Simulation summary

Ti(N(CH3)2)2(NH)Cl adsorbed on N/Ti-terminated TiN(100)
functional: RPBE//rev-vdW-DF2
remark: the same calculation in rev-vdW-DF2 missed its lab check
formation energy (against Ti(s), CH4(g), NH3(g), HCl(g) and H2(g)): 1.42 eV

In-Ga-Zn oxide (amorphous, 2:1:2 metal atomic ratio), Zn atom (bonded to 4 O at 1.93 to 1.97 Å), pristine structure from quench run 3
functional: r2SCAN with semicore states
remark: such values missed their lab check; a learned potential made the glass
quadrupole coupling C_Q of ⁶⁷Zn: 17.9 MHz

gaseous CF2BrCF2Br, name: 1,2-dibromotetrafluoroethane
functional: ωB97X-D3(BJ)
Hirshfeld charge on each Br atom: 0.01 e
Hirshfeld charge on each C atom: 0.11 e
Hirshfeld charge on each F atom: -0.06 e

a-SiO$_2$ (4.1 OH/nm²), Si atom (in a molecule with no bond to the surface; bonded to 3 O and C) of intact adsorbed Si(nPr)(OMe)3, θ = 0.69 nm⁻²
functional: r2SCAN ΔSCF on r2SCAN+rVV10 geometries
remark: its lab check passed, but had no case like this; one small patch, and a learned potential made the glass; the surface is metastable, as it has a lower form
core-level Si 2p3/2 binding energy (from the vacuum level of the adsorbate-free surface, calibrated to one measured line): 107.46 eV
core-level Si 2p3/2 binding-energy shift (relative to the substrate's own line): -1.40 eV
initial-state part of the Si 2p3/2 shift (relative to the substrate's own line): -1.35 eV
final-state (screening) part of the Si 2p3/2 shift (relative to the substrate's own line): -0.05 eV

gas-phase electron-impact dissociative ionization e + SO$_2$F$_2$ → SO$_2$F⁺ + F + 2e
functional: CCSD(T)//ωB97X-D3(BJ)
remark: not checked against measurements
thermochemical threshold energy at 0 K: 15.10 eV

gaseous ZnMe2, name: dimethylzinc
functional: ωB97M-V without VV10//ωB97X-D3(BJ)
remark: not checked against measurements
mean static electronic polarizability: 7.84 Å³

wurtzite AlN with Mg on 8.33% of the cation sites and Zr on 8.33% of the cation sites, (0001) film at 0% biaxial strain, one quasi-random Al40Mg4Zr4N48 cell
functional: DFT-PBEsol
remark: the same calculation in r2SCAN+rVV10 missed its lab check
optical permittivity perpendicular to c: 4.98
optical permittivity along c: 5.28

an isolated pair of neutral Ne and Tc atoms, lowest electronic state found, relative to the separate atoms
functional: scalar-relativistic MP2
remark: not checked against measurements
interaction energy (2.2 Å apart): 0.848 eV
interaction energy (2.4 Å apart): 0.505 eV
interaction energy (2.6 Å apart): 0.307 eV
interaction energy (2.8 Å apart): 0.185 eV